Crystal & Space group & Theory & Efficiency of an ideal solar cell 0.5 μm thick by direct absorption [%] \\
\hline
C$_{14}$H$_{9}$BrO$_{3}$S & P2$_{1}$, no. 4 & r2SCAN+rVV10 shifted to the HSE06 gap & 5.9 \\
potassium thorium bromide K2ThBr8 & C2/m, no. 12 & r2SCAN+rVV10 shifted to the HSE06 gap & 0.7 \\
CsPu$_{2}$Br$_{6}$ & C2/m, no. 12 & r2SCAN+rVV10 shifted to the HSE06 gap & 11.8 \\
C18H20N4O4 & P1 & r2SCAN+rVV10 shifted to the HSE06 gap & 1.1 \\
NaV$_{2}$O$_{5}$ & Pmmn, no. 59 & r2SCAN+U shifted to the HSE06 gap & 16.9 \\
C24H26N4S2 & P-1 & r2SCAN+rVV10 shifted to the HSE06 gap & 3.8 \\
BaTc$_{2}$F$_{11}$ & I4/mcm, no. 140 & r2SCAN shifted to the HSE06 gap & 5.8 \\
C$_{34}$H$_{38}$N$_{4}$O$_{2}$ & P$\bar{1}$, no. 2 & r2SCAN+rVV10 shifted to the HSE06 gap & 19.3 \\
Cs$_{3}$Ba(PO$_{4}$)$_{2}$ & C2/m, no. 12 & r2SCAN shifted to the HSE06 gap & 6.2 \\
RbPu$_{2}$Br$_{6}$ & P$\bar{3}$1m, no. 162 & r2SCAN+rVV10 shifted to the HSE06 gap & 5.1 \\
BaSbF$_{6}$ & C2/m, no. 12 & r2SCAN shifted to the HSE06 gap & 5.8 \\
C$_{30}$H$_{32}$N$_{2}$O$_{2}$S$_{2}$Si$_{2}$ & P$\bar{1}$, no. 2 & r2SCAN+rVV10 shifted to the HSE06 gap & 11.3 \\